First-principles data

amorphous InGaZnO4 (a-InGaZnO4), O atom (bonded to 3 In and 1 Ga; 3.34 Å from the defect) at an O vacancy holding two H (charge 0; as one H on metal and a hydroxyl; the missing O was bonded to 3 In; nearest metals In at 2.0 Å, In at 2.1 Å, In at 2.3 Å, Zn at 3.0 Å and Zn at 3.2 Å)
functional: LAK on r2SCAN geometries
remark: such values missed their lab check; a learned potential made the glass; it may ionize in a larger cell; includes a lasting rearrangement of the glass
¹⁷O quadrupolar coupling constant C_Q: 3.06 MHz